DFT results

According to vdW-DF-C09, the (010) face of Al2GaCuIr2Ti3 [Amm2, orthorhombic] (thickness t = 12.4 Å) has a calculated electronic band gap of 0.00 eV.
At the HISS+SOC level, a slab cut parallel to the (100) plane of lead tin sulfide (Pb2SnS3) (thickness ≈ 8 Å, indexed as {110} in the underlying cubic cell) shows a calculated electronic band gap of 1.43 eV.
According to HSE06, the (010) face of intermetallic CaNi2In2 [C2/m, monoclinic] (thickness t = 9.9 Å) has a calculated electronic band gap of 0.00 eV.
At the HSE06 level, the (100) surface of FePt4Ni3 [I4/mmm] (9.5 Å film) shows a calculated electronic band gap of 0.00 eV.
According to HISS, strontium palladium indium silicide (SrPd2InSi) [P4/nmm, tetragonal] has a calculated electronic band gap of 0.00 eV.
At the HISS level, the (10-10) face of Cs3ClBr2 [P-3m1, trigonal] (thickness t = 13.0 Å) shows a calculated electronic band gap of 4.52 eV.
According to HSE06, cobalt indium oxide (Co4InO8) [F-43m, cubic] (remark: doubtful: the run may have ended in a false, metastable or unconverged electronic or spin state) has a calculated electronic band gap of 0.00 eV.
According to r2SCAN, the (10-10) surface of Y4Zn3Sn [R-3m] (4.4 Å film) has a calculated electronic band gap of 0.00 eV.
According to PBEsol, NiO2F [C2221, orthorhombic] has a calculated electronic band gap of 0.00 eV.
At the HISS level, the (100) face of yttrium zirconium arsenide (YZrAs) [I4/mmm, tetragonal] (thickness t = 6.1 Å) shows a calculated electronic band gap of 0.00 eV.
At the PBEsol level, the (11-20) face of calcium nickel oxide (CaNiO3) [R-3c, rhombohedral] (thickness t = 5.3 Å) shows a calculated electronic band gap of 0.00 eV.
According to r2SCAN, the (100) face of intermetallic Pt2CuAl [I4/mmm, tetragonal] (thickness t = 4.0 Å) has a calculated electronic band gap of 0.00 eV.
At the vdW-DF3-opt1 level, lead germanide (PbGe3) [I-42d, tetragonal] shows a calculated electronic band gap of 0.00 eV.
At the r2SCAN level, the (100) face of intermetallic Fe2Ni5 [C2/m, monoclinic] (thickness t = 10.0 Å) shows a calculated electronic band gap of 0.00 eV.
At the LDA (VWN) level, the (100) face of titanium tungsten silicide (TiWSi4) [C2/m, monoclinic] (thickness t = 13.6 Å) shows a calculated electronic band gap of 0.00 eV.
At the r2SCAN level, Sr3CoC3PN2 [Pm] shows a calculated electronic band gap of 0.66 eV.
According to HSE06, intermetallic Ag7Al3 [P-1, triclinic] has a calculated electronic band gap of 0.00 eV.
According to HSE06, copper gallium telluride (CuGa2Te4) [I-42m, tetragonal] has a calculated electronic band gap of 0.00 eV.
At the HSE06 level, intermetallic Sc3PdNi2 [P4/mmm, tetragonal] shows a calculated electronic band gap of 0.00 eV.
At the HISS level, the (10-10) face of titanium tin antimonide (Ti6SnSb2) [P-62m, hexagonal] (thickness t = 18.6 Å) shows a calculated electronic band gap of 0.00 eV.
According to r2SCAN, ordered In0.6Ga0.4P0.8Sb0.2 [Cm, monoclinic] has a calculated electronic band gap of 0.00 eV.
Measurements on AuAl (monoclinic B31, P21/m) find a band gap of 0 eV (metallic, no gap). At the MGGAC level, intermetallic AuAl [Pnma, orthorhombic] shows a calculated electronic band gap of 0.00 eV.
According to LDA, the (11-20) face of AgLaSeTe [R-3m, rhombohedral] (thickness t = 11.8 Å) has a calculated electronic band gap of 1.45 eV.
At the HSEsol level, Ge2SnCl8 [C2/m, monoclinic] shows a calculated electronic band gap of 2.65 eV.
According to HSE03, the (100) face of CuAg2PS4 [I-4, tetragonal] (thickness t = 5.5 Å) has a calculated electronic band gap of 2.67 eV.
At the HSE06 level, the (110) face of magnesium ruthenium cobalt silicide (MgRuCoSi) [F-43m, cubic] (thickness t = 12.3 Å) shows a calculated electronic band gap of 0.00 eV.
According to r2SCAN+D3(BJ), Ag2HPS4 [P1, triclinic] has a calculated electronic band gap of 2.24 eV.
At the HSE06 level, the (100) face of ordered Si0.5Sn0.5 [C2, monoclinic] (13.2 Å film with H-terminated surfaces) shows a calculated electronic band gap of 1.62 eV.
According to HSE06, Al3B2As5 [R3m] has a calculated electronic band gap of 1.20 eV.
According to HSE06, ordered Mg0.75Zn0.25Se0.75Te0.25 [Pmm2, orthorhombic] has a calculated electronic band gap of 2.54 eV.
When bulk AgCd2GaSe4 (phase not stated) is measured, the band gap is 1.7 eV (293 K, approximate value). At the r2SCAN level, the (100) face of silver cadmium gallium selenide (AgCd2GaSe4) [I-42m, tetragonal] (thickness t = 9.0 Å) shows a calculated electronic band gap of 1.38 eV.
According to HSE06, the (311) face of L12 Fe3Ge (thickness t = 6.5 Å) has a calculated electronic band gap of 0.00 eV.